Calculated properties

* copper (Cu) (No. 225), Ge solute atom at the (111) surface, referenced to germanium replacing a surface-layer copper atom in the middle of the terrace, one solute per 7.6 Å of step, on unreconstructed vicinal (332) with terraces of width 11.7 Å and close-packed B steps exposing triangular microfacets: r2SCAN+rVV10 on rescaled PBEsol geometries (remark: not checked against measurements; sensitive to the k-mesh) site energy of the solute embedded in the step edge in place of one copper atom -0.19 eV, site energy for substitution of a top-layer Cu atom at the foot of the step 0.51 eV, site energy as a step-attached adatom (extra Cu atom referenced to the bulk) 0.20 eV, site energy as a terrace adatom (extra Cu atom referenced to the bulk) 0.99 eV
* boron phosphide (BP) (No. 216), vacant P site at the coherent twin boundary lying on the (111) plane, rotation twin, charge state +1, relative to the same bulk site on the lower-energy side of the polar boundary: r2SCAN (VASP) (remark: not checked against measurements; uncertain by about 0.005 eV from the potential step across the fault) site energy at 1.0 Å from the fault center toward the cation face (hexagonal stacking) 0.147 eV, site energy E_site in cubic (ABC) stacking at a distance of 1.6 Å from the central plane of the fault in the anion-face direction 0.083 eV, site energy at 3.6 Å from the fault center toward the cation face (cubic stacking) 0.132 eV, site energy E_site in cubic (ABC) stacking at a distance of 4.3 Å from the central plane of the fault in the anion-face direction 0.013 eV, site energy E_site in cubic (ABC) stacking at a distance of 6.9 Å from the central plane of the fault in the anion-face direction 0.000 eV
* cobalt (Co) (No. 225), Sn solute atom at the (111) surface, referenced to tin replacing a surface-layer cobalt atom in the middle of the terrace, one solute per 7.3 Å of step, on unreconstructed vicinal (332) with terraces of width 11.3 Å and close-packed B steps exposing triangular microfacets: RPBE on rescaled PBEsol geometries (remark: not checked against measurements) site energy of the solute embedded in the step edge in place of one cobalt atom -0.38 eV, site energy for substitution of a top-layer Co atom at the foot of the step 1.34 eV, site energy as a step-attached adatom (extra Co atom referenced to the bulk) -0.06 eV, site energy as a terrace adatom (extra Co atom referenced to the bulk) 0.40 eV